Calculated properties

HSE06 predicts that Ga4CO4 in I-4, No. 82 (uniaxially strained by +1% along [110]) has a computed band gap of 3.49 eV.
HSE06 gives Cs2SCl4Br2 in I4/mmm, No. 139 a lowest optical phonon at the zone centre (negative if imaginary) of 37.00 cm⁻¹.
PBEsol predicts that ordered CdBe2S2.5Se0.5 in R3m, No. 160 has a hole mass (harmonic mean over directions) of 0.698 m_e, a shear modulus (Hill average) of 36.66 GPa, a Young's modulus (Hill average) of 94.67 GPa, an elastic constant C11 of 117.7 GPa and an elastic constant C12 of 45.95 GPa.
HSE06 gives Ba2Ca2As2O in I4/mmm a bulk modulus of 49 GPa.
r²SCAN gives Ir2RhCu in Pmm2, No. 25 (cell parameters taken from Ir2RhPt) a mean distance to the nearest neighbour of 2.703 Å and a mean distance from the Cu site to its 12 nearest neighbours of 2.726 Å.
HSEsol+SOC predicts that Ca2AgZn3 in R-3m, No. 166 has a density of states within about 0.2 eV of the Fermi level of 0.454 states/eV per atom.
HSE06 gives Y5C in C2/m, No. 12 a computed band gap of 0.00 eV.
PBEsol predicts that Na2CsNbO4 in I-42m (-3% biaxial strain in the (001) plane) has a static dielectric constant of 6.4.